With PET-OMat-S (machine-learned potential), we obtain for Ti₄CrMoPt₂ [P4/mmm] (remark: without LO-TO splitting) an ω_max(Γ) of 305 cm^-1. With PET-MAD-S 1.6 (machine-learned potential), we obtain for PtPd₃P [C2/m] (remark: without LO-TO splitting) an ω_max(Γ) of 319 cm^-1. With HSE06, we obtain for WO3 [P6/mmm] (remark: without LO-TO splitting) an ω_max(Γ) of 909 cm^-1. With SevenNet-l3i5 (machine-learned potential), we obtain for RbHgNO3Cl2 [P63/mmc] (remark: without LO-TO splitting) an ω_max(Γ) of 1288 cm^-1. With MACE-MPA-0 (machine-learned potential), we obtain for In₄GeTe₃ [I4/mmm] (remark: without LO-TO splitting) an ω_max(Γ) of 132 cm^-1. With EAM (force field), we obtain for MoWPt₄ [C2/m] (remark: without LO-TO splitting) an ω_max(Γ) of 193 cm^-1. With PBEsol, we obtain for UV₂ [Fd3̄m] (ε_[001] = +3%, uniaxial) (remark: without LO-TO splitting) an ω_max(Γ) of 340 cm^-1. Calculations on Cr4Sn [I4/m] with HSE06 (remark: without LO-TO splitting) yield an ω_max(Γ) of 362 cm^-1.